We ran r²SCAN on TiTa$_{2}$NbFe$_{8}$Sn$_{4}$ (P4/mmm) and found that its formation energy per atom is 0.0 eV/atom.

We ran r²SCAN on CaFe$_{2}$ScN$_{3}$ (P2/m) and found that its atomic volume is 13 Å³/atom.

We ran r²SCAN on TiPtCu$_{2}$ (P2$_{1}$/m) and found that its atomic volume is 14 Å³/atom.

We ran diffusion Monte Carlo on cohesion (with LDA's fixed nodes, against r2SCAN+rVV10) on C$_{3}$H (R-3m) and found that its diffusion Monte Carlo correction to the cohesive energy is -0.01 eV/atom.